According to ωB97M-V/SMD//B3LYP-D4, the first intermediate in the aqueous cleavage of the Si-C bond of SiF3-C(SiH3)3 (a cluster model of SiC or SiCO) by HF2⁻ (3 further explicit waters, etchant at 1 mol/L, associative path; at this point: adduct) has a Si(central)–C(leaving) Wiberg index of 0.72, an IAO charge on the central Si atom of 1.94 e and an IAO-derived partial atomic charge on the C being displaced of -1.45 e.